Simulation summary

a bilayer of α-In2Se3 (fourfold side up) on α-In2Se3 (fourfold side down) in AbBcA BaCcB stacking, sites lettered from the bottom, anions in capitals by HSE06 on r²SCAN+rVV10 geometries (remark: not checked against measurements; a layer's own planes slip at some shifts, so it may keep its form only by symmetry) -> average electrostatic potential at the top-layer atoms relative to the bottom-layer atoms 12.3 mV
a parallel bilayer of WSi2N4 in AbBcBbA BcCaCcB stacking, sites lettered from the bottom, anions in capitals by rev-vdW-DF2 with spin-orbit coupling (remark: not checked against measurements) -> average electrostatic potential at the top-layer atoms relative to the bottom-layer atoms 135.7 mV
antiparallel-stacked ZrSe2 bilayer in the AbC AcB configuration, -4% equibiaxial strain, bottom-up stacking notation, uppercase anions by HSE06 on r²SCAN+rVV10 geometries (remark: not checked against measurements) -> average electrostatic potential at the top-layer atoms relative to the bottom-layer atoms 69.4 mV
antiparallel-stacked SnSe2 bilayer in the AbC AcB configuration, +2% equibiaxial strain, bottom-up stacking notation, uppercase anions by rev-vdW-DF2 with spin-orbit coupling (remark: not checked against measurements) -> average electrostatic potential at the top-layer atoms relative to the bottom-layer atoms 44.1 mV
an antiparallel bilayer of HfS2 in AbC AcB stacking, at -4% biaxial strain, sites lettered from the bottom, anions in capitals by rev-vdW-DF2 with spin-orbit coupling (remark: not checked against measurements) -> average electrostatic potential at the top-layer atoms relative to the bottom-layer atoms 71.8 mV
antiparallel-stacked PtS2 bilayer in the AbC AcB configuration, -4% equibiaxial strain, bottom-up stacking notation, uppercase anions by rev-vdW-DF2 with spin-orbit coupling (remark: not checked against measurements) -> average electrostatic potential at the top-layer atoms relative to the bottom-layer atoms 85.2 mV
antiparallel-stacked HfSe2 bilayer in the AbC AcB configuration, -4% equibiaxial strain, bottom-up stacking notation, uppercase anions by rev-vdW-DF2 with spin-orbit coupling (remark: not checked against measurements; rough, as the gap is nearly or fully closed) -> average electrostatic potential at the top-layer atoms relative to the bottom-layer atoms -1.8 mV
AbbA BccB-stacked parallel InSe bilayer, out-of-plane pressure of 2 GPa, stacking labeled bottom to top, anions in uppercase by HSE06 on r²SCAN+rVV10 geometries (remark: not checked against measurements) -> average electrostatic potential at the top-layer atoms relative to the bottom-layer atoms -2.1 mV
AbbA BccB-stacked parallel GaS bilayer, registry given bottom first, anions in caps by rev-vdW-DF2 with spin-orbit coupling (remark: not checked against measurements) -> average electrostatic potential at the top-layer atoms relative to the bottom-layer atoms -16.5 mV
2L BN (parallel, Ab/Bc), -2% equibiaxial strain, bottom-up stacking notation, uppercase anions by HSE06 on r²SCAN+rVV10 geometries (remark: not checked against measurements) -> average electrostatic potential at the top-layer atoms relative to the bottom-layer atoms 96.5 mV
an antiparallel bilayer of PtSe2 in AbC AcB stacking, at -4% biaxial strain, sites lettered from the bottom, anions in capitals by HSE06 on r²SCAN+rVV10 geometries (remark: not checked against measurements) -> average electrostatic potential at the top-layer atoms relative to the bottom-layer atoms 58.4 mV
AbbA BccB-stacked parallel GaSe bilayer, registry given bottom first, anions in caps by HSE06 on r²SCAN+rVV10 geometries (remark: not checked against measurements) -> average electrostatic potential at the top-layer atoms relative to the bottom-layer atoms -15.9 mV